amorphous HfO2 with 6.7 OH per 100 Å² of surface, reaction O-H* + MoCl5 → O-MoCl4* + HCl at a full inhibitor layer of trimethoxy(propyl)silane (bound by Si(nPr)(OMe)3 + H* → SiC5H13O2* + CH4O; 2.5 per nm²), in-plane cell area 1.19 nm² by rev-vdW-DF2//r2SCAN+rVV10 (remark: not checked against measurements; from a constrained structure, not a true saddle; one patch of a glass that a learned potential made; the true top may be higher) => ETS relative to the separated reactants 1.35 eV, reaction barrier from the adsorbed state 1.94 eV, shift of the transition-state energy by the inhibitor, inhibited less uninhibited surface, each at its best site 2.98 eV
methylated amorphous SiO2 (a model of SiOCH), with 2.8 Si-CH3 and 1.4 OH per nm², carrying the product of O-H* + Mo(NMe2)4 → O-Mo(NMe2)3* + HNMe2, H2 adsorbed, in-plane cell area 1.45 nm² by optB88-vdW//r2SCAN+rVV10 (remark: not checked against measurements; a bond of the adsorbed molecule is much longer than in the gas; one patch of a glass that a learned potential made; the slab may have a lower form) => ΔE_ads for the molecularly adsorbed state (negative = stable) -0.21 eV
clean Cu(111) surface, (cyclopentadienyl)tris(dimethylamido)hafnium adsorbed on a full inhibitor layer of butanoic acid (bound by nPrCOOH → C4H7O2* + ½ H2; 6.1 per nm²), in-plane cell area 1.48 nm² by r2SCAN+rVV10 (remark: not checked against measurements) => ΔE_ads for the molecularly adsorbed state (negative = stable) -0.55 eV
bare Ru(0001), reaction CH3S* + H2 → MeSH + H* at a full inhibitor layer of methanethiol (bound by MeSH → CH3S* + ½ H2; 6.3 per nm²), 1.57 nm² cell, gas at 10 Pa by transition-state theory on optB88-vdW//r2SCAN+rVV10 (remark: r2SCAN+rVV10 missed its lab check on layers' densities and losses; the loss may only thin the layer) => log10 of the net rate per site in s⁻¹ at 150 °C, for this reaction in the absence of competing ones -11.6, log10 of the net rate per site in s⁻¹ at 250 °C, for this reaction in the absence of competing ones -8.0, log10 of the net rate per site in s⁻¹ at 350 °C, for this reaction in the absence of competing ones -5.6, log10 of the net rate per site in s⁻¹ at 450 °C, for this reaction in the absence of competing ones -3.9
clean W(110) surface, reaction HfCp(NMe2)3 → Hf(C5H5)(NMe2)2* + NMe2* (HfCp(NMe2)3 = (cyclopentadienyl)tris(dimethylamido)hafnium) at a full inhibitor layer of butyltrihydroxysilane (bound by Si(nBu)(OH)3 → SiC4H11O3* + ½ H2; 5.4 per nm²), 1.48 nm² supercell, gas pressure 10 Pa by transition-state theory on rev-vdW-DF2//r2SCAN+rVV10 (remark: not checked against measurements; a surface atom is drawn up, over an unknown barrier; from a constrained structure, not a true saddle; the final products' energy is unknown; with estimated vibrations) => log10 of the net rate per site in s⁻¹ at 150 °C, for this reaction in the absence of competing ones -129.2, log10 of the net rate per site in s⁻¹ at 250 °C, for this reaction in the absence of competing ones -105.9, log10 of the net rate per site in s⁻¹ at 350 °C, for this reaction in the absence of competing ones -90.0
β-Si3N4(0001) with 6.0 Cl and 6.0 NH per nm², reaction MoCl5 → MoCl4(Cl)* + Cl* (in which the surface's Si-Cl bond parts, with what it took from the surface in brackets), 1.50 nm² cell, gas at 10 Pa by transition-state theory on HSE06-D3(BJ)//r2SCAN+rVV10 (remark: r2SCAN+rVV10 missed its lab check on sticking probabilities) => Arrhenius activation energy of the reaction from the adsorbed state at 250 °C 1.84 eV, log10 of the forward rate constant from the adsorbed state (s⁻¹) at 250 °C -6.0, log10(k_−1/s⁻¹) for the reverse step at 250 °C -5.7, log10 of the probability of reaction per gas-surface collision at 250 °C -18.6
clean TiN(100) surface, Mo(CO)6 adsorbed on a full inhibitor layer of 3-hexyne (bound by hexyne → C6H9* + ½ H2; 2.8 per nm²), less one molecule per cell,, in-plane cell area 1.78 nm² by r2SCAN+rVV10 (remark: not checked against measurements) => ΔE_ads for the molecularly adsorbed state (negative = stable) -0.98 eV
hydroxylated wurtzite ZnO(0001), with 5.6 bridging OH per nm², reaction O-H* + Hf(NMe2)4 → O-Hf(NMe2)3* + HNMe2 (Hf(NMe2)4 = tetrakis(dimethylamido)hafnium) at a full inhibitor layer of (dimethylamino)trimethylsilane (bound by SiMe3(NMe2) + H* → SiC3H9* + C2H7N; 2.8 per nm²), less one molecule per cell,, 1.44 nm² cell by optB88-vdW//r2SCAN+rVV10 (remark: not checked against measurements; other bonds change too; the polar slab has an unscreened field) => ETS relative to the separated reactants -1.20 eV, reaction barrier from the adsorbed state 0.57 eV, shift of the transition-state energy by the inhibitor, inhibited less uninhibited surface, each at its best site 1.69 eV, reaction energy to the adsorbed products, relative to the separated reactants -1.60 eV, ΔEr for non-interacting reactants going to non-interacting products -1.24 eV
bare Mo(110), reaction MoO2Cl2 → MoO2Cl* + Cl* at a full inhibitor layer of hexanethiol (bound by HexSH → C6H13S* + ½ H2; 5.9 per nm²), less one molecule per cell,, 1.54 nm² cell by rev-vdW-DF2//r2SCAN+rVV10 (remark: not checked against measurements; the inhibitors move aside, over an unknown barrier; the reference layer relaxed to a lower form; the top may be a constrained point on the way into the layer) => ETS relative to the separated reactants 0.00 eV
wurtzite CoO(0001) with 5.7 bridging OH per nm² (a model of cobalt's native oxide), reaction HfCp(NMe2)3 → Hf(C5H5)(NMe2)2* + NMe2* (HfCp(NMe2)3 = (cyclopentadienyl)tris(dimethylamido)hafnium), 1.40 nm² cell, gas at 10 Pa by transition-state theory on r2SCAN+rVV10 (remark: this method missed its lab check on sticking probabilities; a lower path may exist; includes a rearrangement of the surface; with estimated vibrations) => log₁₀ of the Arrhenius prefactor for the surface reaction starting from the adsorbed state, in s⁻¹, at 250 °C 13.1, log10 of the forward rate constant from the adsorbed state (s⁻¹) at 250 °C 7.1
bare NiAl(110), reaction Hf(NMe2)4 → Hf(NMe2)3* + NMe2* (Hf(NMe2)4 = tetrakis(dimethylamido)hafnium) at a full inhibitor layer of butanethiol (bound by BuSH → C4H9S* + ½ H2; 6.5 per nm²), 0.92 nm² cell by rev-vdW-DF2//r2SCAN+rVV10 (remark: not checked against measurements; a surface atom is drawn up, over an unknown barrier; an inhibitor lifts off the surface, over an unknown barrier; an unconfirmed saddle; crowded by its periodic images; includes a rearrangement of the surface) => reaction barrier from the adsorbed state 1.99 eV
Cu2O(100) with 5.6 bridging OH per nm² (a model of copper's native oxide), reaction O-H* + HfCl4 → O-HfCl3* + HCl at a full inhibitor layer of bis(dimethylamino)dimethylsilane (bound by SiMe2(NMe2)2 + H* → SiC4H12N* + C2H7N; 1.4 per nm²), less one molecule per cell,, 1.43 nm² cell by optB88-vdW//r2SCAN+rVV10 (remark: not checked against measurements) => ΔEr for non-interacting reactants going to non-interacting products -0.91 eV
disordered RuO2 layer on Ru(0001), with 3.8 OH per nm² (a model of ruthenium's native oxide), reaction [C4H9S]* + MoCl5 → Cl* + [C4H9S]MoCl4 at a full inhibitor layer of butanethiol (bound by BuSH + OH* → C4H9S* + H2O; 3.8 per nm²), less one molecule per cell,, 1.57 nm² supercell, gas pressure 10 Pa by transition-state theory on optB88-vdW//r2SCAN+rVV10 (remark: not checked against measurements; from a constrained structure, not a true saddle; its electronic state is in doubt; one patch of a glass that a learned potential made; the adsorbed precursor is ionized, so this holds only at about one per cell; the reference layer relaxed to a lower form; with estimated vibrations) => log10 of the net rate per site in s⁻¹ at 250 °C, for this reaction in the absence of competing ones 1.4, log10 of the net rate per site in s⁻¹ at 400 °C, for this reaction in the absence of competing ones 2.4, log10 of the net rate per site in s⁻¹ at 550 °C, for this reaction in the absence of competing ones 2.9
bare amorphous Al2O3, reaction Ru(EtCp)2 → Ru(EtCp)* + EtCp* (Ru(EtCp)2 = bis(ethylcyclopentadienyl)ruthenium) at a full inhibitor layer of aniline (bound by aniline → C6H6N* + H*; 2.7 per nm²), less one molecule per cell,, 1.11 nm² cell by optB88-vdW//r2SCAN+rVV10 (remark: not checked against measurements; an unconfirmed saddle; one patch of a glass that a learned potential made) => ETS relative to the separated reactants 2.37 eV, shift of the transition-state energy by the inhibitor, inhibited less uninhibited surface, each at its best site 2.03 eV
hydroxylated hexagonal La2O3(0001) (10.0 OH/nm²), reaction MoCl5 → MoCl4* + Cl*, 1.20 nm² supercell, gas pressure 10 Pa by transition-state theory on r2SCAN+rVV10 (remark: this method missed its lab check on sticking probabilities; a higher saddle may lie on the way; a lower path may exist; other bonds change too; the slab has a lower form; the surface has many forms, and lower ones may exist) => log10(k_−1/s⁻¹) for the reverse step at 250 °C 9.8
Si0.5Ge0.5(100) with OH on each dimer's Si and H on its Ge, on alternate sides of the row, reaction Ge-H* + MoCl5 → Ge-MoCl4* + HCl at a full inhibitor layer of (dimethylamino)trimethylsilane (bound by SiMe3(NMe2) + H* → SiC3H9* + C2H7N; 3.3 per nm²), in-plane cell area 1.22 nm² by HSE06-D3(BJ)//r2SCAN+rVV10 (remark: not checked against measurements; an electron may have moved between the precursor and the surface; from a constrained structure, not a true saddle; its electronic state is in doubt; one random arrangement of the alloy) => reaction barrier from the adsorbed state 3.72 eV